Computed values

transition-state theory on RPBE//r²SCAN+rVV10 gives the reaction SiH2Cl2(g) → SiHCl2* + H* (dissociative adsorption) at the two atoms of one dimer (bare Si and bare Si) on biaxially strained (−3.0%) clean Si(001)-(2×1) (2.22 nm² slab cell) (remark: r2SCAN+rVV10 missed its lab check on barriers) a log10 of the rate of crossing the barrier in s⁻¹ (from the gas at 1 Torr, per free site, 400 °C) of -2.6, a log10 of the rate of crossing the barrier in s⁻¹ (from the gas at 1 Torr, per free site, 600 °C) of -1.6, a log10 of the rate of crossing the barrier in s⁻¹ (from the gas at 1 Torr, per free site, 800 °C) of -1.0 and a log10 of the rate of crossing the barrier in s⁻¹ (from the gas at 1 Torr, per free site, 1000 °C) of -0.6.